DFT results

B1 magnesium oxide, Gd at the Mg position, charge +1 by HSE06 (partly with r2SCAN force constants) + T-matrix (remark: not checked against measurements; the defect's scattering is probably a little low; a weak resonance can come from the cell's size) → phonon frequency at the scattering resonance 3.8 THz